DFT results

ScHf2Sn (Cmcm), (010) surface
functional: r2SCAN
E_surf: 1.2 J/m^2